When Mo(PF2)2(PF3)3 on Mo(110) is calculated with rev-vdW-DF2 (remark: this method missed its lab check; a bond is so stretched that an adsorbate may be little more than its pieces; some starts fell apart, so it may be short-lived), the formation energy (reference phases: Mo(s), HF(g), PH3(g), H2(g)) is -12.31 eV.
We ran r2SCAN+rVV10//rev-vdW-DF2 on CH2CC on Ir(211) (remark: the same calculation in rev-vdW-DF2 missed its lab check) and found that its formation energy relative to CH4(g) and H2(g) is 2.52 eV.
When cyclo-CCCH2CH2CH(O)CH adsorbed on Ru(0001) is calculated with optB88-vdW//rev-vdW-DF2 (remark: the same calculation in rev-vdW-DF2 missed its lab check), the formation energy relative to H2O(g), CH4(g) and H2(g) is 5.48 eV.
We ran r2SCAN+rVV10//rev-vdW-DF2 on CH3CH2CH2(ads) on Mo3Si(110) with Si termination (remark: the same calculation in rev-vdW-DF2 missed its lab check) and found that its formation energy relative to CH4(g) and H2(g) is 1.43 eV.
We ran RPBE//rev-vdW-DF2 on TiCp adsorbed on Si/Ti-terminated C54-TiSi2(131) (axes a < b < c) (remark: the same calculation in rev-vdW-DF2 missed its lab check) and found that its formation energy (reference species: Ti(s), CH4(g), H2(g)) is 4.79 eV.
When Cl_O in a-InGaZnO4 (at an O site originally bonded to Ga at 1.86 Å, Zn at 1.97 Å, In at 2.21 Å, Fermi level at the conduction band minimum, against ½Cl2 and ½O2) is calculated with HSE06 (relaxed in HSE06) (remark: a learned potential made the glass; not checked against measurements; one site in one model; includes a lasting rearrangement of the glass), the defect formation energy, q = -1 is 3.52 eV.
We ran RPBE//rev-vdW-DF2 on SiH3SiH(ads) on NiSi2(111) with Si termination (remark: the same calculation in rev-vdW-DF2 missed its lab check) and found that its formation energy relative to SiH4(g) and H2(g) is 0.05 eV.
When WHCl4 on W(110) is calculated with RPBE//rev-vdW-DF2 (remark: the same calculation in rev-vdW-DF2 missed its lab check; some starts fell apart, so it may be short-lived), the formation energy (reference species: W(s), HCl(g), H2(g)) is -3.95 eV.
When CF3CO adsorbed on Rh(111) precovered with 6.0 O per nm² (1.01 nm² cell) is calculated with rev-vdW-DF2 (remark: this method missed its lab check on clean surfaces), the ΔE_form (ref. H2O(g), CH4(g), HF(g), H2(g)) is 3.96 eV and the adsorption energy difference from the bare surface (positive if weaker) is 0.33 eV.
We ran HISS on incorporated water (one molecule, as H2O or two hydroxyls) in amorphous In-Ga-Zn-O with [In]:[Ga]:[Zn] = 1:2:1 (at a site beside a void where it rests at charge 0 as two hydroxyls, with O bonded to Ga at 1.88 Å, Ga at 1.90 Å, and O bonded to Ga at 1.98 Å, Ga at 2.00 Å, Fermi level at the conduction band minimum, against water vapour) (remark: a learned potential made the glass; not checked against measurements, and a related check on crystals missed; without dispersion; one site in one model) and found that its defect formation energy, q = 0 is -1.21 eV.
When cyclo[C(CH2CH3)(Si)CHCHCHCH] adsorbed on Ni/Si-terminated NiSi(010) (axes b < a < c) is calculated with optB88-vdW//rev-vdW-DF2 (remark: the same calculation in rev-vdW-DF2 missed its lab check), the formation energy relative to CH4(g), SiH4(g) and H2(g) is 5.32 eV.
When Ta(CH3O)5(NH3)(ads) on nitrogen-terminated ε-TaN(10-11) is calculated with RPBE//rev-vdW-DF2 (remark: the same calculation in rev-vdW-DF2 missed its lab check), the E_form (ref. Ta(s), CH4(g), H2O(g), NH3(g), H2(g)) is 1.46 eV.
We ran hybrid DFT (HSE06) on Cl on O's site in amorphous In-Ga-Zn oxide (In:Ga:Zn = 3:1:1) (mean over sites, Fermi level at the conduction band minimum, against ½Cl2 and ½O2) (remark: a learned potential made the glass; not checked against measurements; some sites trap no further electrons) and found that its defect formation energy, q = +1 is 1.44 eV.
When the CH adsorbate on the Al3Sc(111) slab with mixed Al–Sc termination and a pre-existing N adlayer of 13.8 atoms/nm² (1.16 nm² cell) is calculated with optB88-vdW//rev-vdW-DF2 (remark: the same calculation in rev-vdW-DF2 missed its lab check on clean surfaces; the surface itself rearranges; the layer rearranges into a higher form than its reference, and a lower one may exist; an adsorbed state may be short-lived; the layer has a lower arrangement that the search missed; the layer is metastable), the formation energy relative to CH4(g) and H2(g) is 0.71 eV and the adsorption energy difference from the bare surface (positive if weaker) is -0.50 eV.
We ran HISS on an O vacancy near the interface of HfO2/SiO2 on Si(001) (1.1 Å into the amorphous HfO2 from interface 2, the first interface of SiO2 with HfO2, at a site bonded to 3 Hf, Fermi level at the VBM of Si, against O2 molecules) (remark: one site in one model; not checked against measurements) and found that its formation energy (q = +1) is 5.95 eV and its formation energy (q = 0) is 7.07 eV.
We ran optB88-vdW//rev-vdW-DF2 on CH3CH2CHC adsorbed on Al/Ir-terminated IrAl(110) (remark: the same calculation in rev-vdW-DF2 missed its lab check) and found that its formation energy relative to CH4(g) and H2(g) is 3.25 eV.
We ran DFT (r2SCAN) on the F_O defect in a-In-Zn-O (In/Zn = 1/3) (at an O site originally bonded to Zn at 1.93 Å, Zn at 2.02 Å, Zn at 2.03 Å, In at 2.11 Å, Fermi level at the conduction band minimum, against ½F2 and ½O2) (remark: a learned potential made the glass; not checked against measurements; one site in one model; in a larger cell the conduction band may take its electrons) and found that its defect formation energy, q = -1 is 0.88 eV.
We ran HISS on nitrogen incorporated in place of oxygen in an amorphous oxide of In, Ga and Zn in the atomic ratio 2:1:3 (at an O site originally bonded to In at 2.10 Å, In at 2.10 Å, Zn at 2.17 Å, In at 2.26 Å, Fermi level at the conduction band minimum, against ½N2 and ½O2) (remark: a learned potential made the glass; not checked against measurements, and a related check on crystals missed; one site in one model) and found that its defect formation energy, q = +1 is 5.86 eV and its defect formation energy, q = -1 is 4.15 eV.
We ran HSE06 (relaxed in HSE06) on interstitial oxygen in amorphous indium gallium zinc oxide (In:Ga:Zn = 5:1:6) (at a site where it rests at charge 0 as a peroxide ion, with O bonded to In at 2.20 Å, In at 2.28 Å, In at 2.55 Å, and O bonded to In at 2.23 Å, In at 2.28 Å, Zn at 2.40 Å, Fermi level at the conduction band minimum, against ½O2) (remark: a learned potential made the glass; not checked against measurements, and a related check on crystals missed; one site in one model; includes a lasting rearrangement of the glass) and found that its defect formation energy, q = -2 is -0.68 eV.
When Si2(ads) on RuAl(100) with Al termination is calculated with rev-vdW-DF2 (remark: this method missed its lab check), the formation energy relative to SiH4(g) and H2(g) is -0.05 eV.
We ran optB88-vdW//rev-vdW-DF2 on cyclo-CH2CH2CH2CH2CH_ads at the Hf/N-terminated HfN(100) surface (remark: the same calculation in rev-vdW-DF2 missed its lab check; the program warned about an electronic state) and found that its formation energy relative to CH4(g) and H2(g) is 2.99 eV.
We ran r2SCAN+rVV10//rev-vdW-DF2 on CH3C on Ni(111) (remark: the same calculation in rev-vdW-DF2 missed its lab check) and found that its formation energy relative to CH4(g) and H2(g) is 1.58 eV.
When the Cl_O defect in a-In-Zn-O (In/Zn = 1/2) (at an O site originally bonded to Zn at 1.95 Å, Zn at 2.03 Å, In at 2.12 Å, In at 2.51 Å, Fermi level at the conduction band minimum, against ½Cl2 and ½O2) is calculated with HSE06 (relaxed in HSE06) (remark: a learned potential made the glass; not checked against measurements; one site in one model; includes a lasting rearrangement of the glass), the defect formation energy, q = -1 is 2.43 eV.
We ran RPBE//rev-vdW-DF2 on TaHCl4(ads) on Al3Ta(110) with Al termination (remark: the same calculation in rev-vdW-DF2 missed its lab check) and found that its formation energy (reference species: Ta(s), HCl(g), H2(g)) is -4.11 eV.
We ran DD-PBE0 on N on O's site in amorphous In-Ga-Zn oxide (In:Ga:Zn = 4:1:1) (at an O site originally bonded to Ga at 2.00 Å, Zn at 2.07 Å, In at 2.27 Å, In at 2.30 Å, Fermi level at the conduction band minimum, against ½N2 and ½O2) (remark: a learned potential made the glass; not checked against measurements, and a related check on crystals missed; a single hole may be bound too weakly; one site in one model; includes a lasting rearrangement of the glass) and found that its defect formation energy, q = 0 is 5.01 eV.
We ran r2SCAN+rVV10//rev-vdW-DF2 on Pt(CH2CHCH2)(CH2CHCH) adspecies on the Si-terminated (011) surface of PtSi (cell axes b < a < c) (remark: the same calculation in rev-vdW-DF2 missed its lab check) and found that its formation energy (reference species: Pt(s), CH4(g), H2(g)) is 4.26 eV.
When nitrogen incorporated in place of oxygen in an amorphous oxide of In, Ga and Zn in the atomic ratio 4:2:3 (at an O site originally bonded to Ga at 1.80 Å, Zn at 1.89 Å, In at 2.14 Å, Fermi level at the conduction band minimum, against ½N2 and ½O2) is calculated with DFT (r2SCAN) (remark: a learned potential made the glass; not checked against measurements, and a related check on crystals missed; one site in one model), the defect formation energy, q = +1 is 5.30 eV and the defect formation energy, q = -1 is 3.94 eV.
We ran HISS on oxygen vacancy in amorphous gallium–zinc oxide (Ga:Zn atomic ratio 5:1) (mean over sites, Fermi level at the conduction band minimum, against ½O2) (remark: a learned potential made the glass; not checked against measurements) and found that its defect formation energy, q = +2 is 5.91 eV and its defect formation energy, q = 0 is 4.17 eV.
When interstitial Cl in amorphous In-Ga oxide (In:Ga = 3:1) (at a site where it rests at charge -1 as a chloride ion, with Cl bonded to In at 2.56 Å, In at 2.63 Å, Fermi level at the conduction band minimum, against ½Cl2) is calculated with HSE06 (relaxed in HSE06) (remark: a learned potential made the glass; not checked against measurements; one site in one model), the defect formation energy, q = -1 is 0.10 eV.
When hydrogen interstitial close to the amorphous HfO2/amorphous InGaZn4O7 interface (4.7 Å into the amorphous HfO2 from interface 1, bonded to 1 O at charge +1, bonded to 3 Hf at charge -1, Fermi level at the VBM of amorphous InGaZn4O7, against H2 molecules) is calculated with hybrid DFT (HSE06) (remark: one site in one model; not checked against measurements), the formation energy (q = +1) is -3.89 eV, the formation energy (q = 0) is 2.83 eV and the formation energy (q = -1) is 4.08 eV.
We ran RPBE//rev-vdW-DF2 on CN adsorbed on Al/Co-terminated CoAl(110) (remark: the same calculation in rev-vdW-DF2 missed its lab check) and found that its formation energy relative to CH4(g), NH3(g) and H2(g) is 2.22 eV.
We ran HSE06 (relaxed in HSE06) on the N_O defect in a-In-Zn-O (In/Zn = 2/1) (at an O site originally bonded to In at 2.07 Å, In at 2.15 Å, In at 2.23 Å, In at 2.52 Å, Fermi level at the conduction band minimum, against ½N2 and ½O2) (remark: a learned potential made the glass; not checked against measurements, and a related check on crystals missed; one site in one model) and found that its defect formation energy, q = +1 is 4.57 eV, its defect formation energy, q = 0 is 4.64 eV and its defect formation energy, q = -1 is 4.16 eV.